Simulation summary

MoO₂Cl₂ adsorbed on a bare amorphous HfO₂ slab (undissociated, 0.84 molecules/nm²) was studied in rev-vdW-DF2//r²SCAN+rVV10 (remark: not checked against measurements; one small patch, and a learned potential made the glass), where its adsorption energy (negative if bound) equals -2.63 eV. Within r²SCAN+rVV10//rev-vdW-DF2, the reaction CH3CH2I* → C2H5* + I* on Ir(111) precovered with 11.6 F per nm² (1.03 nm² cell) (remark: not checked against measurements) is found to have a reaction energy for separately adsorbed reactants and products of -1.44 eV. the step CH₃CH₂I* → C₂H₅* + I* on TMM-precovered Ru(0001) (2.9 TMM/nm²) (1.02 nm² cell, tmm: trimethylenemethane) was studied in RPBE//rev-vdW-DF2 (remark: the reactant is unbound in this method, so this means little), where its forward barrier E_a,fwd, referenced to the adsorbed reactant equals 2.40 eV. the reaction Al(acac)I2* → Al(acac)I* + I* on Al-terminated NiAl(100) (acac: acetylacetonate) was studied in r²SCAN+rVV10//rev-vdW-DF2 (remark: this method puts whole depositions too far uphill), where its reaction energy for separately adsorbed reactants and products equals -0.49 eV. an extra Au atom in amorphous La2O3 (charge +1, Fermi level at mid-gap, mean over cells' lowest sites) was studied in r²SCAN+rVV10 on r²SCAN geometries (remark: not checked against measurements; a learned potential made the glass; the glass settled further in some cells), where its solution energy with respect to elemental bulk Au equals 0.90 eV and its solution energy (atomic Au reference) equals -2.92 eV. Within r²SCAN, vacancy-assisted Hf migration in CoSi₂ [Fm3̄m, No. 225] (starting from an Hf_Co–V_Co pair, whose minimum-energy arrangement puts Hf on the Si sublattice) (remark: not checked against measurements; a structure wasn't relaxed in its final electronic state; the host rearranges differently round the pair and the lone vacancy) is found to have a vacancy–solute binding energy, positive for attraction of 1.33 eV. Within PBEsol on r²SCAN geometries, cobalt interstitial in amorphous HfAl₂O₅ (charge state 0, averaged over cells) (remark: not checked against measurements; a learned potential made the glass; charge or spin leaves the guest in some cells; an electronic state is unsure) is found to have a migration energy barrier to a distance of 10 Å, referenced to the lowest site of 2.37 eV. Within HSE06 (relaxed in HSE06), H_O in a-InSnO (In:Sn = 9:1) (E_F = CBM, chemical-potential references ½O₂, ½H₂) (remark: a learned potential made the glass; not checked against measurements; some of its traps are shallow in r2SCAN, and may ionise in a larger cell; at some sites another trap is over 1 eV lower) is found to have a site-to-site variation (standard deviation) of ΔH_f for the defect with charge -1 of 1.1 eV. Within r²SCAN+rVV10, the band of the O-H stretch of weakly hydrogen-bonded OH bonded to Hf and Si (one mode per cell) at the reacting site after the step Hf-O-H* + TiCl4 → Hf-O-TiCl3* + HCl (earlier: HfCl4 binds at O-H and loses Cl as HCl, then H2O replaces the grafted group's Cl with OH, releasing HCl (three times)) on OH-terminated α-cristobalite SiO₂(101) with 4.9 single Si-OH groups per nm² (simulation cell of 1.6 nm²) (remark: not checked against measurements; the product may have lower forms) is found to have an IR intensity per cell with the field normal to the surface of 0.1 km/mol. the reaction of Si(CH₃)₄ with PH₃ to form CH₃Si(CH₃)₂PH₂ and CH₄ in the gas phase was studied in r²SCAN-D4//ωB97X-D3(BJ), where its enthalpy change of the reaction at 298 K equals -25.9 kJ/mol. Within r²SCAN+rVV10 + harmonic transition-state theory on rescaled r²SCAN geometries and vibrations, O migration by the interstitial mechanism in Ti3SiC2 [P63/mmc] (at rest O takes a site of C and pushes that atom out, in the slowest direction, along [001]) (remark: not checked against measurements; the lowest interstitial has a host atom off its site, which may take a high barrier to reach; most of the impurity would be trapped at vacancies, so a measured diffusivity would be lower; reaching this path from the most stable site may cost more) is found to have a log10 diffusivity (m²/s, T = 100 °C) of -77.0, a log10 diffusivity (m²/s, T = 400 °C) of -45.2, a log10 diffusivity (m²/s, T = 800 °C) of -30.5, a diffusion activation energy Q (from the slope of the Arrhenius plot at 400 °C) of 5.27 eV and a log₁₀[D₀/(m² s⁻¹)] at 400 °C of -5.7. A Zn atom (neighbours O at 1.91, 1.95 and 2.00 Å; H at 1.71 Å; nearest metal Ga at 2.82 Å; 1.71 Å from the defect) at an O vacancy holding one H (charge -1; as H on metal; the missing O was bonded to 2 In and 2 Zn; nearest metals Zn at 1.8 Å, In at 1.9 Å, In at 1.9 Å, Zn at 2.5 Å and Zn at 3.1 Å) in amorphous indium gallium zinc oxide with an atomic ratio of In:Ga:Zn = 5:1:6 was studied in r²SCAN ΔSCF (remark: not checked against measurements; a learned potential made the glass; the structure isn't a minimum in HSE06; metals trap two of the electrons, and in HSE06 such forms are almost never as stable as charge +1; without the cell's charged background, about 0.2 eV higher per unit of positive charge), where its Zn 2p chemical shift in binding energy, referenced to the average of all Zn sites in the defect-free film equals 0.49 eV. the reactant complex of the gas-phase protolysis Al(CH3)3 + CH3SH → Al(CH3S)(CH3)2 + CH4 (singlet) was studied in ωB97X-D3(BJ), where its Al–C distance (bond broken in the reaction) equals 1.98 Å, its Mayer bond order for the aluminum–carbon bond that undergoes cleavage in the reaction equals 1.04, its H–S distance (bond broken in the reaction) equals 1.34 Å, its Mayer bond order for the hydrogen–sulfur bond that undergoes cleavage in the reaction equals 0.95, its separation of the aluminum and sulfur atoms between which the reaction forms a bond equals 2.51 Å and its Mayer bond order of the Al–S bond formed in the reaction equals 0.41. Within r²SCAN, Be solute atom at a CSL interface of Cu(111) and Ru(0001) (substitutional solute, most open Cu site, 0.72 nm² of interface per solute atom, 13:12 commensurate surface cells, in-plane rotation 16.1°, ruthenium strained -2.7% and -2.7%) (remark: not checked against measurements; an idealized interface, with no sites tried inside the Ru) is found to have an impurity segregation energy with respect to the substitutional position in bulk Cu (negative = attractive) of -0.21 eV. Within binary-encounter-Bethe (BEB) theory on G0W0 levels//ωB97X-D3(BJ), gaseous ReO2 (name: rhenium dioxide) (remark: not checked against measurements) is found to have a total ionization cross section at an incident electron energy of 10 eV of 0.0127 Å², a total ionization cross section at an incident electron energy of 12 eV of 0.243 Å², a total ionization cross section at an incident electron energy of 15 eV of 1.07 Å², a total ionization cross section at an incident electron energy of 20 eV of 2.91 Å², a total ionization cross section at an incident electron energy of 30 eV of 5.32 Å² and a total ionization cross section at an incident electron energy of 50 eV of 7.42 Å². Ni at the coincidence interface of Mo(110) with TiN(001) (one solute atom per 0.84 nm², matched at 12:10 surface cells, rotated by 26.2°, TiN strained by -1.9% and -4.1%) was studied in PBEsol (remark: the same calculation in r2SCAN missed its lab check; an idealized interface, with no sites tried inside the TiN; the fracture surfaces are metastable), where its ΔW_sep per solute atom (Rice-Wang), solute on the Mo fracture surface, negative for embrittlement equals -0.34 eV. Within ωB97M-V//r²SCAN+rVV10, the reaction BH2* + H* → BH* + H2(g) (elimination from an adsorbed fragment; the group's H leaves with the other site's H, and its B atom bonds to that site) at two bonded surface atoms (Ge-BH2 and Ge-H) on Ge(110) surface with its remaining dangling bonds terminated by H (surface supercell of 1.36 nm²) (remark: not checked against measurements; other bonds change too) is found to have a net reaction energy to the desorbed, separated products of 1.98 eV. The reaction H* + H* → H2(g) (recombinative desorption) at two bonded surface atoms (Ga-H and N-H) on GaN(101̄0), clean except for one Si in the nearest like top site not bonded to the site (surface supercell of 1.32 nm²) was studied in HSE06-D3(BJ)//r²SCAN+rVV10 (remark: r2SCAN+rVV10 missed its lab check on barriers), where its activation energy E_a equals 2.53 eV and its backward barrier from the adsorbed products equals 0.70 eV. Within r²SCAN, an O atom (bonded to 3 In and 1 Ga; 3.34 Å from the defect) at an O vacancy (charge 0; the missing O was bonded to 1 In and 2 Ga; nearest metals Ga at 1.5 Å, In at 1.6 Å, Ga at 2.6 Å, Ga at 3.3 Å and In at 3.4 Å) in amorphous In-Ga-O with In:Ga = 1:1 (remark: such values missed their lab check; a learned potential made the glass) is found to have a ¹⁷O quadrupole coupling C_Q (eQV_zz/h) of 1.72 MHz and a quadrupolar asymmetry parameter η_Q of 0.52. Within ωB97M-V//ωB97X-D3(BJ), the gas-phase dissociation Pd(OH)(dmap) → Pd(dmap) + OH (dmap: 1-dimethylamino-2-propoxo) (remark: not checked against measurements) is found to have a bond strength (BDE, 0 K) of 2.84 eV. a bilayer of GaSe-type GaInS2 (S-Ga-In-S from the bottom) in AbbA BaaB stacking (stacking listed bottom to top, anions in uppercase) was studied in LDA (remark: not checked against measurements), where its interlayer gap Δz between the interfacial atomic planes equals 2.951 Å, its potential step ΔV (upper minus lower vacuum) equals -741.3 mV, its interlayer shear frequency ω_S in the rigid-layer model equals 15.2 cm⁻¹ and its interlayer breathing mode frequency in the rigid-layer approximation equals 29.8 cm⁻¹. Within optB86b-vdW on r²SCAN geometries, Pt migration by the vacancy mechanism in TiSi [Pnma] (on Ti's site, paired with a vacancy of Ti, axes b < c < a) (remark: not checked against measurements) is found to have a vacancy–solute binding energy, positive for attraction of 0.51 eV. Within B3LYP-D4/C-PCM, the second intermediate in the aqueous oxidation of the Si-Si bond of Si(SiH3)3-SiH3 (a cluster model of silicon) by H2O2 with HF (3 further explicit waters, etchant at 1 mol/L, its parts already together, multistep oxidation; at this point: with the bond broken and nothing in its place) is found to have a silicon–silicon separation along the bond to the leaving group of 3.364 Å. Within r²SCAN, an Ir dopant on a Ge site (Ir_Ge) in tetragonal GeO₂ (net magnetization 2 μB (q = +1), 1 μB (q = 0)) (remark: such values missed their lab check) is found to have a spectral width of the emission at T = 0 K (e⁻ capture, initial q = +1) of 0.54 eV. a single O adatom on monolayer MoTe2 was studied in HSE06//r²SCAN+rVV10 (remark: the same calculation in r2SCAN+rVV10 missed its lab check on barriers), where its E_a for hopping along the fast-diffusion direction equals 1.050 eV. The Ti-H pair (Ti_Al–Hᵢ) in w-AlN (charge -1, spin 1/2, about Cs symmetry, nucleus: H with 1 Ti at 1.73 Å and 2 Al at 1.79 Å, part of the defect, 1.73 Å from the atom with the most spin) was studied in HSE06, where its eigenvalue of A(¹H) closest to zero equals 2.41 MHz, its median-magnitude eigenvalue of A(¹H) equals -30.5 MHz and its strongest principal component of the ¹H hyperfine interaction equals -39.8 MHz. A Hg dopant on a Sn site (Hg_Sn) in cassiterite (SnO₂) (charge +1, spin 1/2, about C2h symmetry, nucleus: O with 2 Sn at 2.03 to 2.04 Å and 1 Hg at 2.21 Å, with the most spin, mean of 2 alike) was studied in PBEsol on HSE06 geometries, where its ¹⁷O A_iso equals -41.2 MHz, its ¹⁷O dipolar hyperfine coupling T (A∥ = a_iso + 2T) equals -41.3 MHz, its C_Q(¹⁷O) equals 8.41 MHz and its spin density integrated over the atom's Voronoi cell equals 0.263 electrons. Ti on Hf's site next to interstitial H in HfSiO4 [I41/amd] (charge +1, atom: Ti with 8 O at 1.91 to 2.33 Å, part of the defect) was studied in r²SCAN, where its ground-state Bader charge of Ti equals 2.37 e. Within r²SCAN+rVV10, the reaction Ni(NMe3)2* + 2 Cl* → NiCl2(NMe3)2(g) at the added Ni atom (originally bonded to 4 Cl) on NiCl2(10-14) with one added NiCl2 unit (1.44 nm² cell) (remark: not checked against measurements) is found to have a desorption energy of the etching product of 1.64 eV. An O atom (bonded to 4 Zn; 3.02 Å from the defect) at an O vacancy (charge +2; the missing O was bonded to 1 Ga and 2 Zn; nearest metals Ga at 1.9 Å, Zn at 2.6 Å, Zn at 3.0 Å, Ga at 3.0 Å and Zn at 3.6 Å) in amorphous Ga-Zn-O with Ga:Zn = 1:2 was studied in r²SCAN (remark: not checked against measurements; a learned potential made the glass; without the cell's charged background, about 0.2 eV higher per unit of positive charge; with the core hole its sign may differ), where its initial-state O 1s core-level binding energy shift relative to the O average in the defect-free film equals -0.13 eV and its ΔE_B(O 1s, initial state) with respect to the same site in the defect-free cell equals 0.09 eV. Si-O bond breaking by H₃PO₄(aq) in SiO₂ modeled as a Si(OH)₂F-OSiH₃ cluster (4 extra explicit H2O, [etchant] = 1 M, associative alternative to the lowest pathway found) was studied in ωB97M-V/C-PCM//B3LYP-D4 (remark: this method missed its lab check), where its Gibbs free energy barrier at 25 °C (largest rise from the reactants or any preceding minimum) equals 70.1 kJ/mol. Within ωB97X-D3(BJ), the gas-phase reaction Hf(CH3)2Cp2 + Si(OH)(NH2)3 → Hf(OSi(NH2)3)(CH3)2Cp + CpH (second reactant: a molecular model of a silanol on nitride; surface modeled: silicon nitride) (remark: the new group bends back onto the metal, which a surface may not allow) is found to have a ΔS_rxn at 298 K and 1 bar of -3.3 J/(mol K) and a zero-point vibrational energy contribution to the heat of reaction of -2.2 kJ/mol.